DFT results

Task: estimate the binary-encounter-Bethe (BEB) theory on Hartree-Fock orbitals with an ωB97M-V threshold result for gaseous BH2(tBu) (name: (tert-butyl)borane) (remark: not checked against measurements).
Answer: electron-impact ionization rate coefficient (Maxwellian electrons, kT = 2 eV) 1.9e-16 m³/s, electron-impact ionization rate coefficient (Maxwellian electrons, kT = 3 eV) 1.9e-15 m³/s, electron-impact ionization rate coefficient (Maxwellian electrons, kT = 5 eV) 1.4e-14 m³/s and electron-impact ionization rate coefficient (Maxwellian electrons, kT = 10 eV) 8.5e-14 m³/s

Q: What does binary-encounter-Bethe (BEB) theory on Hartree-Fock orbitals with an ωB97M-V threshold give for gaseous BBr3(CO) (name: tribromo(carbonyl)boron) (remark: not checked against measurements)?
A: The electron-impact ionization rate coefficient (Maxwellian electrons, kT = 2 eV) is 4e-16 m³/s, the electron-impact ionization rate coefficient (Maxwellian electrons, kT = 3 eV) is 3.5e-15 m³/s, the electron-impact ionization rate coefficient (Maxwellian electrons, kT = 5 eV) is 2.3e-14 m³/s and the electron-impact ionization rate coefficient (Maxwellian electrons, kT = 10 eV) is 1.2e-13 m³/s.

Q: What does binary-encounter-Bethe (BEB) theory on Hartree-Fock orbitals with an ωB97M-V threshold give for gaseous IrF(CO)2 (name: dicarbonylfluoroiridium) (remark: not checked against measurements; Hartree-Fock's electronic state may differ from DFT's)?
A: The electron-impact ionization rate coefficient (Maxwellian electrons, kT = 2 eV) is 1.7e-16 m³/s, the electron-impact ionization rate coefficient (Maxwellian electrons, kT = 3 eV) is 1.5e-15 m³/s, the electron-impact ionization rate coefficient (Maxwellian electrons, kT = 5 eV) is 1e-14 m³/s and the electron-impact ionization rate coefficient (Maxwellian electrons, kT = 10 eV) is 6e-14 m³/s.

Task: estimate the binary-encounter-Bethe (BEB) theory on Hartree-Fock orbitals with an ωB97M-V threshold result for gaseous MoBr(CO) (name: bromo(carbonyl)molybdenum) (remark: not checked against measurements; Hartree-Fock's electronic state may differ from DFT's).
Answer: electron-impact ionization rate coefficient (Maxwellian electrons, kT = 2 eV) 6.1e-16 m³/s, electron-impact ionization rate coefficient (Maxwellian electrons, kT = 3 eV) 4.1e-15 m³/s, electron-impact ionization rate coefficient (Maxwellian electrons, kT = 5 eV) 2.2e-14 m³/s and electron-impact ionization rate coefficient (Maxwellian electrons, kT = 10 eV) 9.8e-14 m³/s

Task: estimate the binary-encounter-Bethe (BEB) theory on Hartree-Fock orbitals with an ωB97M-V threshold result for gaseous SiMe2(CF3) (name: dimethyl(trifluoromethyl)silicon) (remark: not checked against measurements).
Answer: electron-impact ionization rate coefficient (Maxwellian electrons, kT = 2 eV) 3.1e-16 m³/s, electron-impact ionization rate coefficient (Maxwellian electrons, kT = 3 eV) 2e-15 m³/s, electron-impact ionization rate coefficient (Maxwellian electrons, kT = 5 eV) 1.3e-14 m³/s and electron-impact ionization rate coefficient (Maxwellian electrons, kT = 10 eV) 7.2e-14 m³/s

Q: What does binary-encounter-Bethe (BEB) theory on Hartree-Fock orbitals with an ωB97M-V threshold give for gaseous SF5Cl (name: chloropentafluorosulfur) (remark: not checked against measurements)?
A: The electron-impact ionization rate coefficient (Maxwellian electrons, kT = 2 eV) is 4.5e-17 m³/s, the electron-impact ionization rate coefficient (Maxwellian electrons, kT = 3 eV) is 5.6e-16 m³/s, the electron-impact ionization rate coefficient (Maxwellian electrons, kT = 5 eV) is 5.3e-15 m³/s and the electron-impact ionization rate coefficient (Maxwellian electrons, kT = 10 eV) is 4e-14 m³/s.

Task: estimate the binary-encounter-Bethe (BEB) theory on Hartree-Fock orbitals with an ωB97M-V threshold result for gaseous SnHBr (name: bromohydridotin) (remark: not checked against measurements).
Answer: electron-impact ionization rate coefficient (Maxwellian electrons, kT = 2 eV) 5e-16 m³/s, electron-impact ionization rate coefficient (Maxwellian electrons, kT = 3 eV) 3.5e-15 m³/s, electron-impact ionization rate coefficient (Maxwellian electrons, kT = 5 eV) 1.9e-14 m³/s and electron-impact ionization rate coefficient (Maxwellian electrons, kT = 10 eV) 8.3e-14 m³/s

Task: estimate the binary-encounter-Bethe (BEB) theory on Hartree-Fock orbitals with an ωB97M-V threshold result for gaseous InMe2(Me-amd) (name: (N,N'-dimethylacetamidinato)dimethylindium) (remark: not checked against measurements).
Answer: electron-impact ionization rate coefficient (Maxwellian electrons, kT = 2 eV) 8.8e-16 m³/s, electron-impact ionization rate coefficient (Maxwellian electrons, kT = 3 eV) 5.7e-15 m³/s, electron-impact ionization rate coefficient (Maxwellian electrons, kT = 5 eV) 3.3e-14 m³/s and electron-impact ionization rate coefficient (Maxwellian electrons, kT = 10 eV) 1.6e-13 m³/s

Q: What does binary-encounter-Bethe (BEB) theory on Hartree-Fock orbitals with an ωB97M-V threshold give for gaseous GaCl2 (name: gallium dichloride) (remark: not checked against measurements)?
A: The electron-impact ionization rate coefficient (Maxwellian electrons, kT = 2 eV) is 2e-16 m³/s, the electron-impact ionization rate coefficient (Maxwellian electrons, kT = 3 eV) is 1.8e-15 m³/s, the electron-impact ionization rate coefficient (Maxwellian electrons, kT = 5 eV) is 1.2e-14 m³/s and the electron-impact ionization rate coefficient (Maxwellian electrons, kT = 10 eV) is 6.5e-14 m³/s.

Q: What does binary-encounter-Bethe (BEB) theory on Hartree-Fock orbitals with an ωB97M-V threshold give for gaseous BF(NH2)2 (name: diaminofluoroborane) (remark: not checked against measurements)?
A: The electron-impact ionization rate coefficient (Maxwellian electrons, kT = 2 eV) is 1.4e-16 m³/s, the electron-impact ionization rate coefficient (Maxwellian electrons, kT = 3 eV) is 1.1e-15 m³/s, the electron-impact ionization rate coefficient (Maxwellian electrons, kT = 5 eV) is 7.3e-15 m³/s and the electron-impact ionization rate coefficient (Maxwellian electrons, kT = 10 eV) is 4.2e-14 m³/s.

Task: estimate the binary-encounter-Bethe (BEB) theory on Hartree-Fock orbitals with an ωB97M-V threshold result for gaseous RhH(CO)4 (name: tetracarbonylhydridorhodium) (remark: not checked against measurements; Hartree-Fock's electronic state may differ from DFT's).
Answer: electron-impact ionization rate coefficient (Maxwellian electrons, kT = 2 eV) 3.7e-16 m³/s, electron-impact ionization rate coefficient (Maxwellian electrons, kT = 3 eV) 2.6e-15 m³/s, electron-impact ionization rate coefficient (Maxwellian electrons, kT = 5 eV) 1.6e-14 m³/s and electron-impact ionization rate coefficient (Maxwellian electrons, kT = 10 eV) 8.7e-14 m³/s

Task: estimate the binary-encounter-Bethe (BEB) theory on Hartree-Fock orbitals with an ωB97M-V threshold result for gaseous AlMe(NiPr2) (name: (diisopropylamido)(methyl)aluminium) (remark: not checked against measurements).
Answer: electron-impact ionization rate coefficient (Maxwellian electrons, kT = 2 eV) 1.2e-15 m³/s, electron-impact ionization rate coefficient (Maxwellian electrons, kT = 3 eV) 6.6e-15 m³/s, electron-impact ionization rate coefficient (Maxwellian electrons, kT = 5 eV) 3.6e-14 m³/s and electron-impact ionization rate coefficient (Maxwellian electrons, kT = 10 eV) 1.7e-13 m³/s

Task: estimate the binary-encounter-Bethe (BEB) theory on Hartree-Fock orbitals with an ωB97M-V threshold result for gaseous Sn(OMe)3 (name: trimethoxotin) (remark: not checked against measurements).
Answer: electron-impact ionization rate coefficient (Maxwellian electrons, kT = 2 eV) 3e-16 m³/s, electron-impact ionization rate coefficient (Maxwellian electrons, kT = 3 eV) 2.5e-15 m³/s, electron-impact ionization rate coefficient (Maxwellian electrons, kT = 5 eV) 1.7e-14 m³/s and electron-impact ionization rate coefficient (Maxwellian electrons, kT = 10 eV) 9.8e-14 m³/s

Task: estimate the binary-encounter-Bethe (BEB) theory on Hartree-Fock orbitals with an ωB97M-V threshold result for gaseous Sn(SiH3)4 (name: tetrakis(silyl)tin) (remark: not checked against measurements).
Answer: electron-impact ionization rate coefficient (Maxwellian electrons, kT = 2 eV) 1e-15 m³/s, electron-impact ionization rate coefficient (Maxwellian electrons, kT = 3 eV) 7.3e-15 m³/s, electron-impact ionization rate coefficient (Maxwellian electrons, kT = 5 eV) 4.2e-14 m³/s and electron-impact ionization rate coefficient (Maxwellian electrons, kT = 10 eV) 1.9e-13 m³/s

Task: estimate the binary-encounter-Bethe (BEB) theory on Hartree-Fock orbitals with an ωB97M-V threshold result for gaseous SiF2(OMe) (name: difluoro(methoxo)silicon) (remark: not checked against measurements).
Answer: electron-impact ionization rate coefficient (Maxwellian electrons, kT = 2 eV) 1.1e-16 m³/s, electron-impact ionization rate coefficient (Maxwellian electrons, kT = 3 eV) 9e-16 m³/s, electron-impact ionization rate coefficient (Maxwellian electrons, kT = 5 eV) 6.5e-15 m³/s and electron-impact ionization rate coefficient (Maxwellian electrons, kT = 10 eV) 4.1e-14 m³/s

Q: What does binary-encounter-Bethe (BEB) theory on Hartree-Fock orbitals with an ωB97M-V threshold give for gaseous SnH2(OH2) (name: aquadihydridotin) (remark: not checked against measurements)?
A: The electron-impact ionization rate coefficient (Maxwellian electrons, kT = 2 eV) is 7.6e-16 m³/s, the electron-impact ionization rate coefficient (Maxwellian electrons, kT = 3 eV) is 4.2e-15 m³/s, the electron-impact ionization rate coefficient (Maxwellian electrons, kT = 5 eV) is 1.9e-14 m³/s and the electron-impact ionization rate coefficient (Maxwellian electrons, kT = 10 eV) is 7.5e-14 m³/s.

Task: estimate the binary-encounter-Bethe (BEB) theory on Hartree-Fock orbitals with an ωB97M-V threshold result for gaseous Si(tBu)Cl2 (name: (tert-butyl)dichlorosilicon) (remark: not checked against measurements).
Answer: electron-impact ionization rate coefficient (Maxwellian electrons, kT = 2 eV) 4.7e-16 m³/s, electron-impact ionization rate coefficient (Maxwellian electrons, kT = 3 eV) 3.6e-15 m³/s, electron-impact ionization rate coefficient (Maxwellian electrons, kT = 5 eV) 2.4e-14 m³/s and electron-impact ionization rate coefficient (Maxwellian electrons, kT = 10 eV) 1.3e-13 m³/s

Task: estimate the binary-encounter-Bethe (BEB) theory on Hartree-Fock orbitals with an ωB97M-V threshold result for gaseous TaCl4(dmae) (name: tetrachloro(2-dimethylaminoethoxo)tantalum) (remark: not checked against measurements; Hartree-Fock's electronic state may differ from DFT's).
Answer: electron-impact ionization rate coefficient (Maxwellian electrons, kT = 2 eV) 3.8e-16 m³/s, electron-impact ionization rate coefficient (Maxwellian electrons, kT = 3 eV) 3.9e-15 m³/s, electron-impact ionization rate coefficient (Maxwellian electrons, kT = 5 eV) 3.1e-14 m³/s and electron-impact ionization rate coefficient (Maxwellian electrons, kT = 10 eV) 1.8e-13 m³/s

Q: What does binary-encounter-Bethe (BEB) theory on Hartree-Fock orbitals with an ωB97M-V threshold give for gaseous OsCl4 (name: osmium tetrachloride) (remark: not checked against measurements; Hartree-Fock's electronic state may differ from DFT's; a ground state's spin is unsure)?
A: The electron-impact ionization rate coefficient (Maxwellian electrons, kT = 2 eV) is 2.9e-16 m³/s, the electron-impact ionization rate coefficient (Maxwellian electrons, kT = 3 eV) is 2.7e-15 m³/s, the electron-impact ionization rate coefficient (Maxwellian electrons, kT = 5 eV) is 2e-14 m³/s and the electron-impact ionization rate coefficient (Maxwellian electrons, kT = 10 eV) is 1.1e-13 m³/s.

Q: What does binary-encounter-Bethe (BEB) theory on Hartree-Fock orbitals with an ωB97M-V threshold give for gaseous Si(OEt)3 (name: triethoxosilicon) (remark: not checked against measurements)?
A: The electron-impact ionization rate coefficient (Maxwellian electrons, kT = 2 eV) is 5.2e-16 m³/s, the electron-impact ionization rate coefficient (Maxwellian electrons, kT = 3 eV) is 3.6e-15 m³/s, the electron-impact ionization rate coefficient (Maxwellian electrons, kT = 5 eV) is 2.4e-14 m³/s and the electron-impact ionization rate coefficient (Maxwellian electrons, kT = 10 eV) is 1.4e-13 m³/s.

Q: What does binary-encounter-Bethe (BEB) theory on Hartree-Fock orbitals with an ωB97M-V threshold give for gaseous FeOBr2 (name: dibromooxoiron) (remark: not checked against measurements; its ionization threshold is unsure; Hartree-Fock's electronic state may differ from DFT's)?
A: The electron-impact ionization rate coefficient (Maxwellian electrons, kT = 2 eV) is 2.4e-16 m³/s, the electron-impact ionization rate coefficient (Maxwellian electrons, kT = 3 eV) is 2.2e-15 m³/s, the electron-impact ionization rate coefficient (Maxwellian electrons, kT = 5 eV) is 1.5e-14 m³/s and the electron-impact ionization rate coefficient (Maxwellian electrons, kT = 10 eV) is 8e-14 m³/s.

Task: estimate the binary-encounter-Bethe (BEB) theory on Hartree-Fock orbitals with an ωB97M-V threshold result for gaseous RhH2Cl (name: chlorodihydridorhodium) (remark: not checked against measurements; Hartree-Fock's electronic state may differ from DFT's; a species has a lower, rearranged form).
Answer: electron-impact ionization rate coefficient (Maxwellian electrons, kT = 2 eV) 3.3e-16 m³/s, electron-impact ionization rate coefficient (Maxwellian electrons, kT = 3 eV) 2.5e-15 m³/s, electron-impact ionization rate coefficient (Maxwellian electrons, kT = 5 eV) 1.5e-14 m³/s and electron-impact ionization rate coefficient (Maxwellian electrons, kT = 10 eV) 7.3e-14 m³/s

Q: What does binary-encounter-Bethe (BEB) theory on Hartree-Fock orbitals with an ωB97M-V threshold give for gaseous GeF3Br (name: bromotrifluorogermane) (remark: not checked against measurements)?
A: The electron-impact ionization rate coefficient (Maxwellian electrons, kT = 2 eV) is 7.4e-17 m³/s, the electron-impact ionization rate coefficient (Maxwellian electrons, kT = 3 eV) is 8.3e-16 m³/s, the electron-impact ionization rate coefficient (Maxwellian electrons, kT = 5 eV) is 6.9e-15 m³/s and the electron-impact ionization rate coefficient (Maxwellian electrons, kT = 10 eV) is 4.4e-14 m³/s.

Task: estimate the binary-encounter-Bethe (BEB) theory on Hartree-Fock orbitals with an ωB97M-V threshold result for gaseous In(SiH3) (name: (silyl)indium) (remark: not checked against measurements).
Answer: electron-impact ionization rate coefficient (Maxwellian electrons, kT = 2 eV) 1.1e-15 m³/s, electron-impact ionization rate coefficient (Maxwellian electrons, kT = 3 eV) 5.5e-15 m³/s, electron-impact ionization rate coefficient (Maxwellian electrons, kT = 5 eV) 2.4e-14 m³/s and electron-impact ionization rate coefficient (Maxwellian electrons, kT = 10 eV) 9.2e-14 m³/s